Calculated properties

a C dangling bond (backed by three Si, a C adatom over a second-layer C) with added H near the interface of nitrided SiO2 on the polar faces of 4H-SiC, 0.4 Å into the amorphous SiO2 from interface 1, the Si face, (0001), of 4H-SiC against nitrided SiO2 by r2SCAN (remark: one site in one model; one charge is only metastable; a lower structure may be missing; the defect moves or rebonds away from this site; a nearby site is lower; a lower state of another sort isn't counted; the same calculation in HSE06 missed its lab check) -> (+2/+1) charge transition level above the VBM of 4H-SiC -0.23 eV
single Nb adatom on clean InAs(110) by r2SCAN+rVV10 (remark: functionals disagree on its spin) -> d_min(adatom–As) at the saddle point of the lowest-energy hopping path 2.50 Å, adatom z coordinate at the saddle point of the easiest hop, with the clean surface's topmost atom at z = 0 -0.18 Å, QTAIM (Bader) charge at the saddle point of the lowest-barrier hop 0.78 e, adatom spin moment magnitude (Hirshfeld) at the lowest-barrier hopping saddle point 2.35 μ_B
GeH(SiH3)(OH)–SiH3 + H3O⁺(aq) (Ge–Si acid hydrolysis, SiGe cluster model), adduct-free direct pathway, 1 M etchant, 3 added explicit waters by LC-ωPBE-D3(BJ)/SMD//B3LYP-D4 (remark: this method missed its lab check; a structure keeps a stray imaginary mode; probably too high, as the hydronium must stay beside the bond) -> free energy of activation (ΔG‡) measured from the separate reactants for Ge-Si bond rupture accompanied by Ge-O bond formation and hydrogen transfer at 25 °C 194.6 kJ mol⁻¹
monoclinic HfO2, O-site N complexed with Hf-site Ba (N(O)–Ba(Hf)), charge-state-specific ground-state geometry by r2SCAN (remark: not checked against measurements) -> minimum principal component of the elastic dipole tensor, charge state +3, Fermi level at the valence band maximum (positive for expansion) 12.7 eV, intermediate principal value of the force dipole tensor (elastic dipole, positive for dilation of the crystal) in the +3 charge state, E_F at the valence band top 24.3 eV, P_1 in the +3 charge state for E_F = E_v (elastic dipole principal values ordered P_1 ≥ P_2 ≥ P_3, positive for dilatation of the crystal) 37.2 eV
otherwise H-covered Ge(001)-2×1, reaction Ge2H6(g) → Ge2H5* + H* (dissociative adsorption; Ge2H5 goes to the Ge atom and H to the Sn atom) at the two atoms of one dimer (bare Ge and bare Sn), 2.56 nm² cell by transition-state theory on rev-vdW-DF2//r2SCAN+rVV10 (remark: r2SCAN+rVV10 missed its lab check on barriers) -> log10(rate/s⁻¹) per free site from the gas at 1 Torr, 300 °C -1.6, log10(rate/s⁻¹) per free site from the gas at 1 Torr, 400 °C -1.1, log10(rate/s⁻¹) per free site from the gas at 1 Torr, 500 °C -0.7, log10(k/s⁻¹) from the adsorbed state at 300 °C 5.7, log10(k/s⁻¹) from the adsorbed state at 400 °C 6.7, log10(k/s⁻¹) from the adsorbed state at 500 °C 7.5
amorphous In-Ga-Zn oxide (In:Ga:Zn = 4:2:3), Zn atom (bonded to 4 O; 3.70 Å from the defect) at an O vacancy holding one H (charge -1; as H on metal; the missing O was bonded to 1 In, 1 Ga and 2 Zn; nearest metals Zn at 1.6 Å, Ga at 1.7 Å, Zn at 2.0 Å, In at 2.6 Å and Zn at 3.2 Å) by r2SCAN (remark: not checked against measurements; a learned potential made the glass; it may ionize in a larger cell; metals trap two of the electrons, and in HSE06 such forms are almost never as stable as charge +1; without the cell's charged background, about 0.2 eV higher per unit of positive charge; with the core hole its sign may differ) -> initial-state Zn 1s binding energy relative to the average for zinc in the defect-free film 0.10 eV, initial-state contribution to the Zn 1s binding energy shift, referenced to the same atom with no defect present -0.03 eV
the reaction Al(acac)* → Al* + acac* on Al/Cu-terminated η2-CuAl(001) (axes b < c < a), acac: acetylacetonate by optB88-vdW//rev-vdW-DF2 (remark: this method puts whole depositions too far uphill) -> Δ_rE for separately adsorbed species 0.51 eV
H2* → 2 H* on acac-precovered Ir(211) (2.2 acac/nm²), 1.82 nm² cell, acac: acetylacetonate by r2SCAN+rVV10//rev-vdW-DF2 (remark: the same calculation in rev-vdW-DF2 missed its lab check on clean surfaces' barriers; it may split as it lands; the saddle is mainly another motion than the bond's breaking) -> intrinsic activation energy of the surface step, from the adsorbed reactant 0.11 eV
Ge-I, substitutional N complexed with substitutional B (N(Ge)–B(Ge)), total magnetic moment 2 μB for q = -2 and 1 μB for q = -3 by HISS (remark: one charge is never the lowest (negative U); the spin is unsure; it has rearranged away from the named sites; the pair isn't bound at some charges; such values missed their lab check) -> vertical luminescence energy for conduction-band electron capture, initial defect charge -2 0.07 eV, vertical photoionisation energy for electron release from charge state -3 0.43 eV, photon energy of vertical emission on hole capture at charge -3, if radiative 0.63 eV, vertical valence-band-to-defect transition energy, initial charge -2 0.99 eV
reactant complex of the gas-phase reaction Si(CH3)2(N(CH3)2)2 + Si(OH)3(Si(OH)3) → Si(CH3)2(N(CH3)2)(Si(OH)3) + Si(OH)3(N(CH3)2), singlet; second reactant: a molecular model of an oxygen vacancy, which is an Si-Si bond; surface modeled: silica by r2SCAN-D4//ωB97X-D3(BJ) (remark: not checked against measurements) -> H_rel (298 K, separated reactants as zero) -54.1 kJ mol⁻¹
zinc-blende CdTe (F-43m), Re on Cd's site, net spin 4 μB at charge +1 and 5 μB at charge 0, in a metastable form at charge +1 by HISS (remark: such values missed their lab check) -> vertical luminescence energy for conduction-band electron capture, initial defect charge +1 0.91 eV, vertical photoionisation energy for electron release from charge state 0 1.62 eV, photon energy of vertical emission on hole capture at charge 0, if radiative 0.23 eV, vertical valence-band-to-defect transition energy, initial charge +1 0.94 eV
Si–O scission (cluster: Si(CH3)(OH)2-OSiH3, model for: low-k OSG, etchant: aq. OH⁻), extra explicit waters: 6, etchant: 1 M, mechanism: associative by PBE0-D3(BJ)/SMD//B3LYP-D4 (remark: this method missed its lab check) -> Gibbs energy of activation at 25 °C taken as the largest increase from the reactants or any preceding minimum 67.2 kJ mol⁻¹, log10 of the reaction rate per bond in 1/s from the Eyring equation at 25 °C with 1 M etchant 1.0
IrAl (Pm-3m), Ir-site W (W(Ir)) by r2SCAN -> q_Bader(W) -2.25 e, local magnetic moment on W 0 μ_B, relaxation volume 2.1 Å³, minimum W-Al distance 2.57 Å, minimum W-Ir distance 3.05 Å
amorphous InGaZnO_x (In/Ga/Zn molar ratio 1/2/1), O atom (bonded to 1 Ga and 2 Zn at 1.84 to 1.96 Å), pristine, quenched model 8 by r2SCAN (remark: such values missed their lab check; a learned potential made the glass) -> ¹⁷O QCC (C_Q) 4.72 MHz, EFG asymmetry parameter η 0.88
bulk InN (P63mc) in which silicon occupies 6.25% of the indium positions (impurity density 2.0×10²¹ cm⁻³), periodically repeated neutral dopants, lattice constants fixed at the undoped r2SCAN values, no SOC by HSE06 on r2SCAN geometries (remark: not checked against measurements) -> Fermi-surface band velocity as a fraction of the undoped band's, corrected for folding by the dopant superlattice 0.95, band-unfolding weight on the Fermi surface 82 %, contribution of silicon orbitals to the band on the Fermi surface (FS) 2.7 %, Fermi-surface band character from the original atom on the dopant site, before substitution 2.5 %
In2O3 (Ia-3) with Bi on 3.12% of the In sites (9.5×10²⁰ cm⁻³), periodic array of neutral dopants, site beside 6 O, at the undoped r2SCAN lattice, site symmetry -3, no spin-orbit coupling by HSE06 on r2SCAN geometries (remark: not checked against measurements; another form is close in energy, and other methods may prefer it; the conduction band edge is ill-defined) -> shift of the lowest split CBM level upon doping -1.577 eV, spectral weight of the lowest level of the split conduction band edge 28 %, change in energy on doping of the second-lowest level arising from the conduction band edge splitting 0.405 eV, spectral weight carried by the second-lowest level arising from the conduction-band-edge splitting 71 %